Computed values

an O vacancy with added N near the interface of amorphous HfO2 on monolayer WSe2, 2.0 Å into the amorphous HfO2 from interface 1 by r2SCAN+rVV10 (remark: one site in one model; one charge is only metastable; the same calculation in HSE06 missed its lab check) -> transition level above valence band of monolayer WSe2 (0/-1) -0.39 eV